{"compound": "bixbyite In2O3", "space_group": "Ia-3", "system": "Zn on In's site next to Zn on In's site, charge -1, spin 1/2, on the In site with 6 O at a mean 2.18 Å and the In site with 6 O at a mean 2.19 Å, about C1 symmetry, nucleus: In with 6 O at 2.15 to 2.26 Å, 4.06 Å from the atom with the most spin", "method": "r²SCAN on HSE06 geometries", "remark": "this charge is never the stable one; the isotropic part lacks core polarization", "indium-115 isotropic HFC constant [MHz]": -52.6, "¹¹⁵In dipolar hyperfine coupling T (A∥ = A_iso + 2T) [MHz]": 0.61}
{"compound": "β-Ga2O3", "space_group": "C2/m", "system": "Fe on Ga's site next to In on Ga's site, charge +1, spin 2, on the Ga site with 6 O at a mean 2.00 Å and the Ga site with 6 O at a mean 2.00 Å, about C1 symmetry, nucleus: In with 6 O at 2.06 to 2.21 Å, part of the defect, 3.12 Å from the atom with the most spin", "method": "PBEsol on HSE06 geometries", "remark": "the ground state is unsure; the isotropic part lacks core polarization", "indium-115 isotropic HFC constant [MHz]": 19.9, "¹¹⁵In dipolar hyperfine coupling T (A∥ = A_iso + 2T) [MHz]": 1.40}
{"compound": "InP (indium monophosphide)", "system": "pair made of a C-on-P substitution and a C-on-P substitution, charge +1, spin 1/2, about Cs symmetry, nucleus: In with 3 P at 2.55 to 2.60 Å, with the most spin, mean of 2 alike", "method": "DD-PBE0 on HSE06 geometries", "remark": "this charge is never the stable one; the isotropic part lacks core polarization", "indium-115 isotropic HFC constant [MHz]": 946, "¹¹⁵In dipolar hyperfine coupling T (A∥ = A_iso + 2T) [MHz]": 47.6}
{"compound": "InGaZnO4 (indium gallium zinc oxide)", "space_group": "#10", "system": "pair made of an interstitial F atom and a W-on-In substitution, Ga and Zn ordered in rows, charge +1, spin 1/2, on the In site with 6 O at a mean 2.19 Å, about Cs symmetry, nucleus: In with 6 O at 2.14 to 2.24 Å, 3.31 Å from the atom with the most spin, mean of 2 alike", "method": "r²SCAN on HSE06 geometries", "remark": "sensitive to the k-mesh; the isotropic part lacks core polarization", "indium-115 isotropic HFC constant [MHz]": 683, "¹¹⁵In dipolar hyperfine coupling T (A∥ = A_iso + 2T) [MHz]": 6.11}